Calculated properties

Compound  Space group  Functional  Remark  Energy of formation [eV/atom]
monoclinic Pb5CdSe6  C2/m  LAK  doubtful: it includes the strain energy of another functional's geometry  -0.7
monoclinic MgOBr  C2/m  rSCAN  doubtful: it includes the strain energy of another functional's geometry  -1.7
TaMo3CN  Imm2  PET-OMAD-S (machine-learned potential)  -  -0.4
cubic Mg2YAg  F-43m  rev-vdW-DF2  -  -0.2
trigonal AuGeSb  P3m1  SOGGA  -  0.0
tetragonal Zr2PdH2  I4/mmm  HSE  -  -0.6
tetragonal La3Hg2  I4/mmm  HSE  -  -0.5
Ir3Ga2B  Pmm2  r²SCAN+SOC  doubtful: it includes the strain energy of another functional's geometry  -0.3